Simulation summary

* ZrRuTe (F-43m): TASK (remark: doubtful) hole effective mass (harmonic mean over directions) 0.705 m_0
* HgZn3SeTe3 (Pmm2): r2SCAN+D3(BJ)-ATM (remark: doubtful) hole effective mass (harmonic mean over directions) 0.456 m_0
* Sr4TeSe3 (R-3m, No. 166): TASK hole effective mass (harmonic mean over directions) 0.675 m_0
* Ag2Zn2In2TeSe5 (P1, No. 1): r2SCAN+D4+SOC (remark: doubtful) hole effective mass (harmonic mean over directions) 0.162 m_0
* barium aluminum niobate (P4/mmm, No. 123): SCAN+rVV10 hole effective mass (harmonic mean over directions) 1.435 m_0
* barium chromium niobium oxide (Ba2CrNbO6) (Fm-3m, No. 225): GGA-PBEsol (remark: not the ground state; doubtful) hole effective mass (harmonic mean over directions) 2.770 m_0
* zinc metasilicate (R-3c, No. 167): r²SCAN hole effective mass (harmonic mean over directions) 1.674 m_0
* Cs2SnBrCl3I2 (Fmm2, No. 42): LDA hole effective mass (harmonic mean over directions) 0.760 m_0, mixing enthalpy with respect to I4/mmm Cs2SnBr4I2 and I4/mmm Cs2SnCl4I2 3.780 meV atom⁻¹
* rubidium silver titanium selenide (Rb2Ag2TiSe4) (C222, No. 21): GGA-PBEsol hole effective mass (harmonic mean over directions) 0.690 m_0, G_VRH 13.16 GPa, VRH Young's modulus 33.70 GPa, Poisson's ratio (Voigt–Reuss–Hill average) 0.280, longitudinal wave speed cL in a polycrystal 2.941 km/s
* rubidium indium gallium sulfide (Rb2InGaS4) (P2/m, No. 10): LDA (remark: doubtful) hole effective mass (harmonic mean over directions) 0.798 m_0
* MgZn4SeTe4 (R3m): r²SCAN hole effective mass (harmonic mean over directions) 0.290 m_0
* MgPb2Se3 (P-3m1), +1.2% biaxial strain in the (0001) plane: LDA hole effective mass (harmonic mean over directions) 0.146 m_0, ΔE vs. the undeformed cell 2.042 meV atom⁻¹, average in-plane stress (σxx + σyy)/2 (tensile > 0) 1.081 GPa